Simulation summary

trigonal GaSrSb [P3m1] | PET-OMAD-S (machine-learned potential) | elastic constant C44: 30.77 GPa | Poisson's ratio (Hill average): 0.278 | longitudinal speed of sound in a polycrystal: 3.423 km/s | transverse speed of sound in a polycrystal: 1.898 km/s | elastic Debye temperature: 206.2 K
trigonal InAl2As2Bi [P3m1] | PBEsol | elastic constant C44: 23.37 GPa | Poisson's ratio (Hill average): 0.291 | longitudinal speed of sound in a polycrystal: 4.116 km/s | transverse speed of sound in a polycrystal: 2.235 km/s | elastic Debye temperature: 246.1 K
trigonal Zn4Mg2S5Se [P3m1] | MACE-MPA-0 (machine-learned potential) | elastic constant C44: 21.41 GPa | Poisson's ratio (Hill average): 0.318 | longitudinal speed of sound in a polycrystal: 5.241 km/s | transverse speed of sound in a polycrystal: 2.710 km/s | elastic Debye temperature: 323.4 K
rhombohedral Zn2Mg3S3Se2 [R3m] | PET-OMat-S (machine-learned potential) | elastic constant C44: 17.49 GPa | Poisson's ratio (Hill average): 0.327 | longitudinal speed of sound in a polycrystal: 5.066 km/s | transverse speed of sound in a polycrystal: 2.568 km/s | elastic Debye temperature: 299.9 K
rhombohedral Pt3Ba [R-3m] | PBEsol | elastic constant C44: 4.12 GPa | Poisson's ratio (Hill average): 0.322
SrMg2SbBi [P3m1] | PET-OMAD-S (machine-learned potential) | elastic constant C44: 26.49 GPa | Poisson's ratio (Hill average): 0.239 | longitudinal speed of sound in a polycrystal: 3.597 km/s | transverse speed of sound in a polycrystal: 2.107 km/s | elastic Debye temperature: 222.8 K
tetragonal Ru2LuB2 [I4/mmm] | SevenNet-l3i5 (machine-learned potential) (remark: doubtful: this method may have relaxed the cell to another structure than the given one) | elastic constant C44: 94.06 GPa
Mg2SnGeS6 [R3] | SevenNet-l3i5 (machine-learned potential) | elastic constant C44: 19.82 GPa | Poisson's ratio (Hill average): 0.335 | longitudinal speed of sound in a polycrystal: 5.340 km/s | transverse speed of sound in a polycrystal: 2.658 km/s | elastic Debye temperature: 324.6 K
rhombohedral Mo4TaNb2 [R3m] | SevenNet-l3i5 (machine-learned potential) | elastic constant C44: 43.06 GPa | Poisson's ratio (Hill average): 0.420 | longitudinal speed of sound in a polycrystal: 5.184 km/s | transverse speed of sound in a polycrystal: 1.925 km/s | elastic Debye temperature: 253.9 K
tetragonal InAlAu4Sc6 [I4/mmm] | PET-OMat-S (machine-learned potential) | elastic constant C44: 49.96 GPa | Poisson's ratio (Hill average): 0.335 | longitudinal speed of sound in a polycrystal: 4.002 km/s | transverse speed of sound in a polycrystal: 1.994 km/s | elastic Debye temperature: 244.4 K
trigonal GaIn2AsSb2 [P3m1] | SevenNet-0+D3(BJ) (machine-learned potential) | elastic constant C44: 12.98 GPa | Poisson's ratio (Hill average): 0.361 | Vickers hardness (empirical estimate): 2.046 GPa | longitudinal speed of sound in a polycrystal: 3.343 km/s | transverse speed of sound in a polycrystal: 1.559 km/s | elastic Debye temperature: 166.9 K
rhombohedral AlGaNP [R3m] | LDA | elastic constant C44: 54.16 GPa | Poisson's ratio (Hill average): 0.292 | Vickers hardness (empirical estimate): 8.194 GPa | longitudinal speed of sound in a polycrystal: 6.917 km/s | transverse speed of sound in a polycrystal: 3.747 km/s | elastic Debye temperature: 502.3 K
Zr4PtAg [P4/mmm] | EAM (force field) | elastic constant C44: 61.02 GPa | Poisson's ratio (Hill average): 0.402 | longitudinal speed of sound in a polycrystal: 4.176 km/s | transverse speed of sound in a polycrystal: 1.694 km/s | elastic Debye temperature: 206.3 K
tetragonal In3NaP2Se2 [P-4m2] | MACE-MPA-0 (machine-learned potential) | elastic constant C44: 2.21 GPa | Poisson's ratio (Hill average): 0.411 | longitudinal speed of sound in a polycrystal: 3.380 km/s | transverse speed of sound in a polycrystal: 1.311 km/s | elastic Debye temperature: 144.1 K
tetragonal zircon VBiO4 | r2SCAN | elastic constant C44: 36.99 GPa | Poisson's ratio (Hill average): 0.363 | longitudinal speed of sound in a polycrystal: 5.306 km/s | transverse speed of sound in a polycrystal: 2.458 km/s | elastic Debye temperature: 339.1 K
trigonal In6N2P3As [P3m1] | PET-MAD-S 1.6 (machine-learned potential) | elastic constant C44: 28.93 GPa | Poisson's ratio (Hill average): 0.310 | Vickers hardness (empirical estimate): 5.040 GPa | longitudinal speed of sound in a polycrystal: 4.711 km/s | transverse speed of sound in a polycrystal: 2.472 km/s | elastic Debye temperature: 291.9 K
tetragonal ZnZr2Mg2 [I4/mmm] | MACE-MPA-0 (machine-learned potential) | elastic constant C44: 57.92 GPa | Poisson's ratio (Hill average): 0.287 | longitudinal speed of sound in a polycrystal: 4.582 km/s | transverse speed of sound in a polycrystal: 2.504 km/s | elastic Debye temperature: 303.1 K
NbHfC [P3m1] | PET-MAD-S 1.6 (machine-learned potential) (remark: doubtful: the cell is unstable against strain in DFT) | elastic constant C44: 43.11 GPa | Poisson's ratio (Hill average): 0.309 | longitudinal speed of sound in a polycrystal: 5.014 km/s | transverse speed of sound in a polycrystal: 2.635 km/s | elastic Debye temperature: 355.9 K
tetragonal Pd4YMg3 [P4/mmm] | PET-OMAD-S (machine-learned potential) | elastic constant C44: 46.77 GPa | Poisson's ratio (Hill average): 0.390 | longitudinal speed of sound in a polycrystal: 4.174 km/s | transverse speed of sound in a polycrystal: 1.776 km/s | elastic Debye temperature: 232.5 K
trigonal ZnCd2S2Te [P3m1] | PET-OMat-S (machine-learned potential) | elastic constant C44: 16.19 GPa | Poisson's ratio (Hill average): 0.336 | longitudinal speed of sound in a polycrystal: 3.760 km/s | transverse speed of sound in a polycrystal: 1.867 km/s | elastic Debye temperature: 207.2 K
trigonal AlHgRbF6 [P312] | SevenNet-0 (machine-learned potential) | elastic constant C44: 10.42 GPa | Poisson's ratio (Hill average): 0.316 | longitudinal speed of sound in a polycrystal: 3.089 km/s | transverse speed of sound in a polycrystal: 1.601 km/s | elastic Debye temperature: 201.9 K
rhombohedral InCa2NaBr6 [R3] | HSE06 | elastic constant C44: 10.00 GPa | Poisson's ratio (Hill average): 0.332 | longitudinal speed of sound in a polycrystal: 3.033 km/s | transverse speed of sound in a polycrystal: 1.522 km/s | elastic Debye temperature: 156.9 K
trigonal PbNa2S2 [P-3m1] | PET-MAD-S 1.6 (machine-learned potential) | elastic constant C44: 26.12 GPa | Poisson's ratio (Hill average): 0.280 | longitudinal speed of sound in a polycrystal: 3.956 km/s | transverse speed of sound in a polycrystal: 2.187 km/s | elastic Debye temperature: 250.0 K
Mg4LaSi3 [P4/mmm] | PET-MAD-S 1.6 (machine-learned potential) | elastic constant C44: 41.44 GPa | Poisson's ratio (Hill average): 0.222 | longitudinal speed of sound in a polycrystal: 6.198 km/s | transverse speed of sound in a polycrystal: 3.705 km/s | elastic Debye temperature: 440.6 K